First-principles data

Sr2CoInO5 (strontium cobalt indium oxide) (Cmc21) by HSE06 -> largest sphere-integrated Co moment magnitude 2.83 Bohr magnetons, largest sphere-integrated O moment magnitude 0.32 Bohr magnetons